We ran GGA-PBEsol on a (10-10)-oriented surface of hexagonal-diamond Ge (P63/mmc) (6.9 Å slab, dangling bonds saturated with H) and found that its electron affinity is 3.53 eV.

When a 2D sheet of rhombohedral Sb2Te3 (2L) is calculated with PBE+D3(BJ), the electron affinity is 4.24 eV.

We ran HSE on a (1 1 0)-oriented surface of MgZnO2 (P4/mmm) (8.6 Å thin film) and found that its electron affinity is 2.87 eV.

We ran GGA-PBEsol on a (0 1 0)-oriented surface of GeSe2 (Fdd2) (15.7 Å thin film) and found that its electron affinity is 4.51 eV.